Zn2Lu3P3S2 (R-3m, no. 166) by r2SCAN+rVV10 -> atomic volume 20 Å3/atom